Computed values

MACE-MPA-0 (machine-learned potential) predicts that CsAuZnSe2 (Cmme) (remark: without LO-TO splitting) has a highest Γ-point phonon frequency of 216 cm⁻¹. SevenNet-0 (machine-learned potential) predicts that Li2CdSiTe4 (P1) (remark: without LO-TO splitting) has a highest Γ-point phonon frequency of 334 cm⁻¹. GGA-PBEsol gives Cd<sub>5</sub>HgS<sub>5</sub>Te (P3m1, #156) (remark: without LO-TO splitting) a highest Γ-point phonon frequency of 294 cm⁻¹. PET-MAD-S 1.6 (machine-learned potential) predicts that HgAt<sub>2</sub> (I-42d, #122) (remark: without LO-TO splitting) has a highest Γ-point phonon frequency of 99 cm⁻¹. HSE predicts that Ta2Co3Cu (R-3m) (remark: without LO-TO splitting) has a highest Γ-point phonon frequency of 418 cm⁻¹. SevenNet-0 (machine-learned potential) gives AlGeTaO6 (P42nm) (remark: without LO-TO splitting) a highest Γ-point phonon frequency of 823 cm⁻¹. PET-OMat-S (machine-learned potential) predicts that Ge6SSe4Te (P3m1) (remark: without LO-TO splitting) has a highest Γ-point phonon frequency of 246 cm⁻¹. PET-OMat-S (machine-learned potential) predicts that Sr<sub>2</sub>Si<sub>3</sub> (Cmcm, #63) (remark: without LO-TO splitting) has a highest Γ-point phonon frequency of 444 cm⁻¹. GGA-PBEsol predicts that Rb<sub>3</sub>TaTe<sub>4</sub> (I-43m, #217) (remark: without LO-TO splitting) has a highest Γ-point phonon frequency of 209 cm⁻¹. HSE gives W<sub>4</sub>C<sub>3</sub> (R-3m, #166) (remark: without LO-TO splitting) a highest Γ-point phonon frequency of 693 cm⁻¹. PET-OMAD-S (machine-learned potential) predicts that AgCuCoSn (Pmmm, #47) (+1.5% shear deformation between [010] and [100]) (remark: without LO-TO splitting) has a highest Γ-point phonon frequency of 221 cm⁻¹. GGA-PBEsol predicts that AgHg<sub>2</sub>GaS<sub>4</sub> (I-42m, #121) (remark: without LO-TO splitting) has a highest Γ-point phonon frequency of 337 cm⁻¹. SevenNet-l3i5 (machine-learned potential) gives CdAlPTe (R3m, #160) (remark: without LO-TO splitting) a highest Γ-point phonon frequency of 354 cm⁻¹. r²SCAN predicts that magnesium boron nitride (Mg<sub>3</sub>BN<sub>3</sub>) (P4/mmm, #123) (remark: without LO-TO splitting) has a highest Γ-point phonon frequency of 1778 cm⁻¹. PET-MAD-S 1.6 (machine-learned potential) predicts that La<sub>6</sub>CuAgAl<sub>6</sub>Si<sub>4</sub> (P-62m, #189) (remark: without LO-TO splitting) has a highest Γ-point phonon frequency of 275 cm⁻¹. GGA-PBEsol gives SrMgCr<sub>2</sub>O<sub>8</sub> (I-4m2, #119) (remark: without LO-TO splitting) a highest Γ-point phonon frequency of 952 cm⁻¹. HSE predicts that ScPd<sub>2</sub>Sb (Fm-3m, #225) (remark: without LO-TO splitting) has a highest Γ-point phonon frequency of 194 cm⁻¹. PET-MAD-S 1.6 (machine-learned potential) predicts that Ag<sub>5</sub>HCl<sub>4</sub> (I4/mmm, #139) (remark: without LO-TO splitting) has a highest Γ-point phonon frequency of 1564 cm⁻¹. PET-OMat-S (machine-learned potential) gives tin sesquiselenide (Sn<sub>2</sub>Se<sub>3</sub>) (C2/c, #15) (remark: without LO-TO splitting) a highest Γ-point phonon frequency of 244 cm⁻¹. r²SCAN predicts that Ba<sub>4</sub>Au<sub>2</sub>BiP (Pmmm, #47) (remark: without LO-TO splitting) has a highest Γ-point phonon frequency of 146 cm⁻¹. PET-OMat-S (machine-learned potential) gives SrMgHg<sub>2</sub>In<sub>2</sub> (P-3m1, #164) (remark: without LO-TO splitting) a highest Γ-point phonon frequency of 145 cm⁻¹. HSE gives Ca<sub>2</sub>YSe<sub>3</sub> (P-3m1, #164) (remark: without LO-TO splitting) a highest Γ-point phonon frequency of 245 cm⁻¹. GGA-PBEsol gives Ag<sub>7</sub>Cu (Fmmm, #69) (remark: without LO-TO splitting) a highest Γ-point phonon frequency of 188 cm⁻¹. GGA-PBEsol predicts that Pd<sub>4</sub>Mn<sub>5</sub> (Immm, #71) (remark: not the ground state; without LO-TO splitting) has a highest Γ-point phonon frequency of 273 cm⁻¹. MACE-MPA-0 (machine-learned potential) gives AuCo2Sn2 (Pmma) (remark: without LO-TO splitting) a highest Γ-point phonon frequency of 224 cm⁻¹. SevenNet-0 (machine-learned potential) gives Pt<sub>6</sub>InGe (Fmmm, #69) (remark: without LO-TO splitting) a highest Γ-point phonon frequency of 161 cm⁻¹. GGA-PBEsol predicts that In<sub>2</sub>GaBSb<sub>4</sub> (I-42m, #121) (remark: without LO-TO splitting) has a highest Γ-point phonon frequency of 493 cm⁻¹. SevenNet-0 (machine-learned potential) predicts that NbW<sub>4</sub>Mo<sub>2</sub> (Cm, #8) (remark: without LO-TO splitting) has a highest Γ-point phonon frequency of 185 cm⁻¹. PET-MAD-S 1.6 (machine-learned potential) predicts that ordered Cs<sub>0.5</sub>Rb<sub>1.5</sub>PF<sub>5</sub> (Pmm2, #25) (remark: without LO-TO splitting) has a highest Γ-point phonon frequency of 703 cm⁻¹. SevenNet-l3i5 (machine-learned potential) gives Ag<sub>2</sub>CaSnO<sub>4</sub> (P2/m, #10) (remark: without LO-TO splitting) a highest Γ-point phonon frequency of 500 cm⁻¹. GGA-PBEsol gives Ni<sub>7</sub>SnAl<sub>4</sub> (P-3m1, #164) (remark: without LO-TO splitting) a highest Γ-point phonon frequency of 385 cm⁻¹. GGA-PBEsol gives Cu4AgGa (Cmmm) (remark: without LO-TO splitting) a highest Γ-point phonon frequency of 237 cm⁻¹.